Computed values

optPBE-vdW run on YScCS (space group P63mc) finished: average DOS within approximately ±0.2 eV of the Fermi level = 0.035 states/eV per atom
SOGGA run on HfNiGe2 (space group P4/nmm), (100) surface plane, 3.8 Å thick (remark: doubtful) finished: average DOS within approximately ±0.2 eV of the Fermi level = 0.837 states/eV per atom
HSE06 run on RuRh3, film, in (100) orientation,, thickness t ≈ 8 Å finished: average DOS within approximately ±0.2 eV of the Fermi level = 1.167 states/eV per atom
HSE06 run on Mn2Fe5Co (space group P3m1) finished: average DOS within approximately ±0.2 eV of the Fermi level = 0.747 states/eV per atom
HSE06 run on ScRh2Si (space group I4/mmm), (100) surface, 6.2 Å film finished: average DOS within approximately ±0.2 eV of the Fermi level = 0.609 states/eV per atom
PBEsol run on Au2Ag3In2 (space group C2/m) finished: average DOS within approximately ±0.2 eV of the Fermi level = 0.272 states/eV per atom
r2SCAN+SOC run on V2Mo (space group I4/mmm), (110) surface plane, 10.6 Å thick finished: average DOS within approximately ±0.2 eV of the Fermi level = 1.014 states/eV per atom
r²SCAN run on CuGa2Te4, film, in (101) orientation,, ~10 Å thick, indexed on the ordered crystal's axes finished: average DOS within approximately ±0.2 eV of the Fermi level = 0.633 states/eV per atom
PBEsol run on MoNi2 (space group Cmcm), (001) surface, 4.2 Å film finished: average DOS within approximately ±0.2 eV of the Fermi level = 1.008 states/eV per atom
PBEsol run on Ta2AuAl (space group P4/mmm), (110) surface plane, 8.1 Å thick finished: average DOS within approximately ±0.2 eV of the Fermi level = 0.593 states/eV per atom
PBEsol run on Co2Ni3As2 (space group Ibam), (110) surface, 10.0 Å film finished: average DOS within approximately ±0.2 eV of the Fermi level = 0.991 states/eV per atom
PBEsol run on YPtPdIn, film, in (110) orientation,, ~12 Å thick, outermost In replaced by Al (remark: doubtful) finished: average DOS within approximately ±0.2 eV of the Fermi level = 0.589 states/eV per atom
r²SCAN run on MnNi3Ga, film, in (110) orientation,, around 8 Å in thickness, indices relative to the ordered structure's axes, outermost Ni exchanged for Pd (remark: doubtful: this method may have relaxed the cell to another structure than the given one) finished: average DOS within approximately ±0.2 eV of the Fermi level = 0.629 states/eV per atom, spin polarisation near the Fermi level = -25.27 %, largest atomic spin magnetic moment = 4.122 Bohr magnetons
r²SCAN run on iron monoboride (FeB) (space group Cmcm), (100) surface plane, 4.2 Å thick finished: average DOS within approximately ±0.2 eV of the Fermi level = 0.722 states/eV per atom, spin polarisation near the Fermi level = -42.45 %, largest atomic spin magnetic moment = 2.403 Bohr magnetons
r2SCAN+SOC run on PdAuAgIn (space group I-4m2), (100) surface plane, 6.2 Å thick finished: average DOS within approximately ±0.2 eV of the Fermi level = 0.346 states/eV per atom
PBEsol run on Y2ZrCo2 (space group Immm) finished: average DOS within approximately ±0.2 eV of the Fermi level = 0.877 states/eV per atom, Voigt–Reuss–Hill shear modulus = 35.72 GPa, Hill-averaged Young's modulus = 95.28 GPa, Poisson's ratio (Voigt–Reuss–Hill average) = 0.334, longitudinal sound velocity vl (polycrystalline) = 4.678 km/s, transverse sound velocity vt of the polycrystalline aggregate = 2.337 km/s